crystal & space group & theory & average electronic part of the relative permittivity & n$_∞$ (orientational average) \\
\hline
SnBrI$_3$ & P2$_1$, #4 & EV93 & 4.567 & 2.137 \\